DFT results

We ran HSE06-D3(BJ)//r²SCAN+rVV10 on the reaction O-[C4H12NSi]* + Mo(NtBu)2(NMe2)2 → O-Mo(NtBu)2(NMe2)* + [C4H12NSi]NMe2 (Mo(NtBu)2(NMe2)2 = bis(tert-butylimido)bis(dimethylamido)molybdenum) at a full inhibitor layer of bis(dimethylamino)dimethylsilane (bound by SiMe2(NMe2)2 + H* → SiC4H12N* + C2H7N; 2.1 per nm²) on amorphous SiO2 with 4.1 OH per 100 Å² of surface (simulation cell cross-section 1.45 nm²) (remark: not checked against measurements; from a constrained structure, not a true saddle; one patch of a glass that a learned potential made; the slab has a lower form) and found that its transition-state energy (relative to the separated reactants) is 1.39 eV and its activation barrier (from the adsorbed state) is 2.26 eV.
When scission of SiCl3I* into SiCl3* and I* on Si-terminated MnP-type RhSi(011) (cell axes ordered b < a < c) is calculated with RPBE//rev-vdW-DF2 (remark: only an estimate, as no saddle converged), the energy of the transition state relative to the gas-phase reactant is 0.69 eV.
When a surface Si atom (bonded to 2 Si and 3 Ti, and to O and C of the adsorbate; level with the adsorbate-free surface's top heavy atom) beside intact adsorbed CoCp(CO)2 on clean (001) face of TiSi2 in the C54 structure (surface concentration Γ = 0.64 nm⁻²) is calculated with r²SCAN+rVV10 (remark: the thin slab distorts; the surface is metastable, as it has a lower form; at best metastable, as a reacted form is lower; a bond of the surface opens), the shortest bond length Si-Si is 2.45 Å, the longest bond length Si-Si is 2.57 Å, the shortest bond length Si-Ti is 2.61 Å, the longest bond length Si-Ti is 2.66 Å, the bond length Si-O (to the adsorbate) is 1.78 Å and the bond length Si-C (to the adsorbate) is 2.07 Å.
When polar Pca2₁ orthorhombic HfO2 ((001)-oriented layer strained biaxially by +2%, whole-crystal polarization flip in which oxygen goes through the planes of metal atoms, by way of Pbcm) is calculated with DFT-LDA (remark: not checked against measurements), the switching barrier is 158.1 meV per formula unit and the spontaneous polarization (half the charge switched along c) is 68.8 μC/cm².
When TiP-type zirconium monoarsenide (relaxed using the r2SCAN functional) is calculated with r²SCAN+SOC, the mean Fermi velocity is 4.74 ×10⁵ m/s.
When defect complex of an oxygen vacancy and an added nitrogen atom near the a-SiO2/a-InGaZnO4 heterointerface (a-InGaZnO4 side of interface 2, d = 0.7 Å) is calculated with HISS (remark: one site in one model; a lower structure may be missing; not checked against measurements), the binding energy (positive if bound) relative to a free N atom (charge +2 before and after) is 1.84 eV, the binding energy (positive if bound) relative to a free N atom (Fermi level at mid-gap of amorphous InGaZnO4) is 1.84 eV and the binding energy (positive if bound) relative to a free N atom (Fermi level at the CBM of amorphous InGaZnO4) is 5.42 eV.
We ran HISS on O_i in amorphous InGaZnO4 (at a site where it rests at charge 0 as a peroxide ion, with O bonded to Ga at 1.85 Å, In at 2.28 Å, In at 2.29 Å, and O bonded to Zn at 1.96 Å, In at 2.22 Å) (remark: a learned potential made the glass; not checked against measurements, and a related check on crystals missed; a single hole may be bound too weakly; one site in one model) and found that its effective correlation energy U is -1.07 eV.
When a substitutional platinum atom (PtSi) in diamond cubic silicon (space group Fd-3m, No. 227) (charge -1, spin 1/2, about C1 symmetry, nucleus: Si with 4 Si at 2.35 to 2.38 Å, 3.76 Å from the atom with the most spin) is calculated with hybrid DFT (HSE06) (remark: not the lowest state that a search found; the ground state is unsure; rough, as it's sensitive to the k-mesh; the isotropic part lacks core polarization), the isotropic ²⁹Si hyperfine coupling a is -28.6 MHz and the axial ²⁹Si hyperfine coupling b (A∥ = a + 2b) is -3.17 MHz.
We ran r²SCAN+rVV10 on ZrO2 (Pca2₁) doped with Te at 12.5% of the cation sublattice (0 GPa, one Zr28Te4O64 quasirandom supercell, spatially uniform +P to −P switching, tetragonal pathway) (remark: the tetragonal structure is distorted) and found that its volume per cation site (at the transition state) is 34.83 Å³ and its computed band gap (at the transition state) is 3.3 eV.
We ran r²SCAN+rVV10 on the reaction O-H* + MoCl5 → O-MoCl4* + HCl at a full inhibitor layer of acetylacetone (enol) (bound by Hacac + OH* → C5H7O2* + H2O; 3.6 per nm²), less one molecule per cell, on amorphous Al2O3 with 7.2 OH per 100 Å² of surface (simulation cell cross-section 1.11 nm²) (remark: one patch of a glass that a learned potential made; the slab has a lower form) and found that its Bader charge of the reacting O atom at the transition state is -0.97 e, its Bader charge of the reacting H atom at the transition state is 0.56 e, its Bader charge of the reacting Mo atom at the transition state is 2.21 e and its Bader charge of the reacting Cl atom at the transition state is -0.62 e.
We ran TASK on interstitial hydrogen near the interface between amorphous ZrO2 and the underlying amorphous Al2O3 (amorphous Al2O3 layer, 2.2 Å away from interface 1, bonded to 1 oxygen when the charge is +1 and to 1 aluminum when it is -1) (remark: one site in one model; the same calculation in HSE06 missed its lab check) and found that its transition level above valence band of amorphous ZrO2 (+1/-1) is 3.92 eV.
When the aqueous cleavage of the Sc-N bond of Sc(OH)2(H2O)-NHSc(OH)2(H2O) (a cluster model of ScN) by acid hydrolysis with H3O⁺ (3 further explicit waters, etchant at 1 mol/L, hydrolysis) is calculated with B3LYP-D4/C-PCM (remark: this method missed its lab check; the metal has fewer neighbors than in many solids, so may react far more easily than its film; the metal may hold too few waters; ωB97M-V's barriers on metals are below measured ones; forms with a further bridge, which can be much lower, were left out), the Gibbs energy rise at 25 °C (between the two points that set ωB97M-V's barrier) is 52.8 kJ/mol.
When single Ca adatom on a free-standing h-BN monolayer containing a single N vacancy is calculated with rev-vdW-DF2 on r²SCAN+rVV10 geometries (remark: the same calculation in r2SCAN+rVV10 missed its lab check), the binding energy (at its deepest site, against the free atom, positive if bound) is 1.38 eV, the energy relative to the free atom (at the transition state for passing through) is 2.28 eV, the energy relative to an adatom on the pristine sheet (at its deepest site) is -1.17 eV and the energy relative to an adatom on the pristine sheet (at the transition state for passing through) is 2.48 eV.
When oxygen substituting for sulfur (OS) in wurtzite cadmium sulphide (space group P6_3mc, No. 186) is calculated with DD-RSH-CAM (remark: a charge may not be stable), the transition level above valence band (+2/0) is 0.24 eV and the transition level below conduction band (+2/0) is 2.57 eV.
We ran r²SCAN+rVV10 on a free-standing (011) film of 8 cation layers cut from polar orthorhombic (Pca21) ZrO2 (polar axis c, with 1 H2O taken up on each face per 38 Å² cell) (remark: not checked against measurements; it may have no barrier to the lower form; only metastable) and found that its mean cation Bader charge in cation layer 7 (counted from the polarization's positive face) is 2.67 e and its mean cation Bader charge in cation layer 8 (counted from the polarization's positive face) is 2.66 e.
We ran LAK on r²SCAN geometries on an O atom (neighbours Ga at 1.83 Å (which has 3 O), In at 2.13 Å (5 O), In at 2.31 Å (5 O); 2.75 Å from the defect) at an O vacancy (charge +1; the missing O was bonded to 1 Ga and 2 Zn; nearest metals Ga at 1.8 Å, Zn at 2.0 Å, Zn at 2.2 Å, In at 2.9 Å and Ga at 3.4 Å) in amorphous In-Ga-Zn-O (In:Ga:Zn = 5:1:3) (remark: a learned potential made the glass; this form is never the stable one in HSE06) and found that its net s spin on the atom (in its PAW sphere) is 0.004 electrons and its net p spin on the atom (in its PAW sphere) is 0.057 electrons.
We ran optB86b-vdW on r²SCAN geometries on tantalum substituting for molybdenum (TaMo) in tetragonal molybdenum disilicide (MoSi2) (space group I4/mmm, No. 139) (element-rich limits at μ_i = μ_i(pure element) or where a vacancy formation energy reaches zero, other compounds neglected) (remark: not checked against measurements; may not be converged with the cell's size) and found that its solution energy (Mo-rich, Ta from bulk Ta) is 0.35 eV and its solution energy (Si-rich, Ta from bulk Ta) is -1.03 eV.
We ran r²SCAN+rVV10 on wurtzite Al0.75Sc0.25N with Be on 8.33% of the cation sites and O on 8.33% of the anion sites (stress-free, one quasi-random Al32Sc12Be4N44O4 cell) and found that its mean Born effective charge of N (perpendicular to c) is -2.66 e, its mean Born effective charge of N (along c) is -2.84 e, its mean Born effective charge of O (perpendicular to c) is -2.22 e and its mean Born effective charge of O (along c) is -2.39 e.
When the etch step (*N)2(*NH)SiF + H2O(g) → (*N)(*NH)SiF(OH) + *NH (H2O breaking the Si-N back bond (to *N)) on a-Si3N4 with 4.3 NH2/nm² and 4.3 NH/nm² (Si site with initial bond lengths Si-F 1.61 Å and Si-N 1.70, 1.78, 1.82 Å, breaking the 1.82 Å bond, 1.16 nm² cell) is calculated with r²SCAN+rVV10 (remark: its edge-sharing tetrahedra may be unusually reactive; one patch of a glass that a learned potential made; one site of one small amorphous model; the surface is metastable, as it has a lower form), the zero-point correction to the reaction energy (from the separated reactants to the product) is 0.16 eV.
We ran HSE06 on r²SCAN+rVV10 geometries on N on the O sublattice at the 180° domain boundary on (010) in polar orthorhombic Hf0.5Zr0.5O2 (Pca2_1, No. 29) (with the tetragonal pattern kept and the polar layers in register, cations ordered in planes that alternate along c, at +1% biaxial strain across the polar axis, charge -1, defect at (0.25, 0.75, 0.25) of the non-polar parent's cell, 3-fold O site, one defect per 53 Å² of wall) (remark: not checked against measurements; the wall slides freely from some places; the wall is held partway through a step, so it depends on the defects' spacing; uncorrected for its images' field, which can attract the wall) and found that its binding energy to the wall (positive if they attract) is 0.172 eV.
We ran PBEsol on r²SCAN+rVV10 geometries on an anatase TiO2/GeO2 (001) superlattice (alternating layers 2 and 2 cation planes thick, no external stress, P21/m structure, ideal anatase setting with a ≤ b) (remark: not checked against measurements) and found that its mean Born effective charge of Ge along a is 4.21 e, its mean Born effective charge of Ge along b is 4.26 e, its mean Born effective charge of Ge along c is 4.65 e, its mean Born effective charge of Ti along a is 6.00 e, its mean Born effective charge of Ti along b is 6.37 e and its mean Born effective charge of Ti along c is 4.70 e.
We ran DFT (r2SCAN) on an H that isn't a hydroxyl's at an O vacancy holding one H (charge 0; with one electron trapped on metals) in amorphous Ga2O3 (remark: not checked against measurements; a learned potential made the glass; such forms are almost never the stable ones; some sites may ionize in a larger cell) and found that its isotropic ¹H hyperfine coupling (mean over the 3 sites where it's bonded to 3 Ga) is 95 MHz.
When a pair made of fluorine substituting for oxygen and nitrogen substituting for oxygen (FO–NO) in C-type yttria (lowest-energy configuration for each charge state) is calculated with DFT (r2SCAN) (remark: the pair may not be bound; not checked against measurements), the relaxation volume (charge +3, Fermi level at the valence band top) is 7.8 Å³ and the relaxation volume (charge +3, Fermi level at the conduction band bottom) is 20.8 Å³.
We ran r²SCAN ΔSCF on an O atom (bonded to 3 Hf at 2.06 to 2.15 Å; 4.6 Å into the monoclinic HfO2(010) from the electrode's outer plane) in a stack of m-HfO2(010) between two W(110) contacts (5.6 extra O/nm²) (remark: atoms' shifts narrowly missed their lab check; one small model of the interface; the shift's zero is unsure by a few tenths of an eV) and found that its core-level O 1s binding-energy shift (relative to the mean line 3 to 5.5 Å from the metal in the monoclinic HfO2(010)) is -0.25 eV.